Q: What does transition-state theory on optB88-vdW//r²SCAN+rVV10 give for H2 adsorbed on a full inhibitor layer of benzotriazole (bound by benzotriazole + OH* → C6H4N3* + H2O; 2.1 per nm²) on a-SiO2 with an OH site density of 4.1 sites/nm² (1.45 nm² supercell) (remark: r2SCAN+rVV10 missed its lab check on layers' densities and losses; one patch of a glass that a learned potential made; the slab has a lower form)?
A: The Arrhenius Ea for molecular desorption at 250 °C is 0.04 eV, the log10 of the molecular desorption rate constant in s⁻¹ at 150 °C is 11.6, the log10 of the molecular desorption rate constant in s⁻¹ at 250 °C is 11.7, the log10 of the molecular desorption rate constant in s⁻¹ at 350 °C is 11.8 and the log10 of the molecular desorption rate constant in s⁻¹ at 450 °C is 11.8.

Task: estimate the transition-state theory on optB88-vdW//r²SCAN+rVV10 result for methoxo(methyl)bis(methylcyclopentadienyl)hafnium adsorbed on a full inhibitor layer of butylphosphonic acid (bound by BuPO3H2 + OH* → PC4H10O3* + H2O; 3.3 per nm²), less one molecule per cell, on a-HfO2 with an OH site density of 6.7 sites/nm² (1.19 nm² supercell) (remark: not checked against measurements; one patch of a glass that a learned potential made; with estimated vibrations).
Answer: Arrhenius Ea for molecular desorption at 250 °C 1.40 eV, log10 of the molecular desorption rate constant in s⁻¹ at 150 °C 2.1, log10 of the molecular desorption rate constant in s⁻¹ at 250 °C 5.3 and log10 of the molecular desorption rate constant in s⁻¹ at 350 °C 7.4

Q: What does transition-state theory on ωB97M-V//r²SCAN+rVV10 give for Mo(CO)6 adsorbed on a full inhibitor layer of butylamine (bound by BuNH2 → C4H11N*; 1.7 per nm²) on amorphous Si3N4 with 4.3 NH2 and 4.3 NH per nm² (1.16 nm² cell) (remark: not checked against measurements; one patch of a glass that a learned potential made; the slab has a lower form; with estimated vibrations)?
A: The Arrhenius Ea for molecular desorption at 250 °C is 0.54 eV, the log10 of the molecular desorption rate constant in s⁻¹ at 150 °C is 9.9, the log10 of the molecular desorption rate constant in s⁻¹ at 250 °C is 11.2 and the log10 of the molecular desorption rate constant in s⁻¹ at 350 °C is 12.0.

Task: estimate the transition-state theory on optB88-vdW//r²SCAN+rVV10 result for methanesulfonic acid adsorbed on bare tungsten(110) (1.13 nm² supercell) (remark: not checked against measurements; a lower, reacted state exists).
Answer: Arrhenius Ea for molecular desorption at 250 °C 1.03 eV, log10 of the molecular desorption rate constant in s⁻¹ at 150 °C 5.0, log10 of the molecular desorption rate constant in s⁻¹ at 250 °C 7.3, log10 of the molecular desorption rate constant in s⁻¹ at 350 °C 8.9 and log10 of the molecular desorption rate constant in s⁻¹ at 450 °C 10.0

Q: What does transition-state theory on r²SCAN+rVV10 give for MoOF4 adsorbed on O-covered TiN(111) (1 ML O in the sites the next N layer would occupy), 1/3 of the O carrying H (0.93 nm² supercell) (remark: not checked against measurements; crowded by its periodic images; the adsorbed molecule is an ion)?
A: The Arrhenius Ea for molecular desorption at 250 °C is 1.72 eV, the log10 of the prefactor of molecular desorption in s⁻¹ at 250 °C is 17.1, the log10 of the molecular desorption rate constant in s⁻¹ at 150 °C is -3.4, the log10 of the molecular desorption rate constant in s⁻¹ at 250 °C is 0.5, the log10 of the molecular desorption rate constant in s⁻¹ at 350 °C is 3.2 and the log10 of the molecular desorption rate constant in s⁻¹ at 450 °C is 5.1.

Q: What does transition-state theory on r²SCAN+rVV10 give for Mo(CO)6 adsorbed on a full inhibitor layer of methanesulfonic acid (bound by MeSO3H + OH* → CH3SO3* + H2O; 3.6 per nm²), less one molecule per cell, on amorphous Al2O3 with 7.2 OH per nm² (1.11 nm² cell) (remark: not checked against measurements; one patch of a glass that a learned potential made; the slab has a lower form; with estimated vibrations)?
A: The Arrhenius Ea for molecular desorption at 250 °C is 0.64 eV, the log10 of the prefactor of molecular desorption in s⁻¹ at 250 °C is 16.4, the log10 of the molecular desorption rate constant in s⁻¹ at 150 °C is 8.8, the log10 of the molecular desorption rate constant in s⁻¹ at 250 °C is 10.3 and the log10 of the molecular desorption rate constant in s⁻¹ at 350 °C is 11.3.

Task: estimate the transition-state theory on rev-vdW-DF2//r²SCAN+rVV10 result for (ethylcyclopentadienyl)(pyrrolyl)ruthenium adsorbed on a full inhibitor layer of bis(dimethylamino)dimethylsilane (bound by SiMe2(NMe2)2 → SiC6H17N2* + ½ H2; 1.9 per nm²), less one molecule per cell, on bare ruthenium(0001) (1.57 nm² supercell) (remark: not checked against measurements; with estimated vibrations).
Answer: Arrhenius Ea for molecular desorption at 250 °C 1.33 eV, log10 of the molecular desorption rate constant in s⁻¹ at 150 °C 2.2, log10 of the molecular desorption rate constant in s⁻¹ at 250 °C 5.3 and log10 of the molecular desorption rate constant in s⁻¹ at 350 °C 7.3

Task: estimate the transition-state theory on r²SCAN+rVV10 result for trimethoxy(propyl)silane adsorbed on bare copper(111) (1.48 nm² supercell).
Answer: Arrhenius Ea for molecular desorption at 250 °C 1.20 eV, log10 of the prefactor of molecular desorption in s⁻¹ at 250 °C 18.7, log10 of the molecular desorption rate constant in s⁻¹ at 150 °C 4.3, log10 of the molecular desorption rate constant in s⁻¹ at 250 °C 7.1, log10 of the molecular desorption rate constant in s⁻¹ at 350 °C 8.9 and log10 of the molecular desorption rate constant in s⁻¹ at 450 °C 10.2